Within r2SCAN, NiV3O8 (space group C2, No. 5) is found to have a density of states within about 0.4 eV of the Fermi level of 0.273 states/eV per atom, a spin polarisation near the Fermi level of -18.55 % and a largest spin moment on one atom of 1.444 μB.
Within r²SCAN+SOC, a neutral Zr vacancy (site 1 of 2) in Zr4AsN2S (space group P-6m2, No. 187) (32-site supercell) is found to have a density of states within about 0.4 eV of the Fermi level of 0.273 states/eV per atom.
Within PBEsol, a neutral Sb vacancy in Pt5SnSb (space group P4/mmm) (28-atom cell) (remark: doubtful: the average over energy may be far from the value at the Fermi level itself, and can even change the other way) is found to have a density of states within about 0.4 eV of the Fermi level of 0.400 states/eV per atom.
Within SOGGA, Mo3Ta2 (space group I4/mmm, No. 139) is found to have a density of states within about 0.4 eV of the Fermi level of 0.562 states/eV per atom.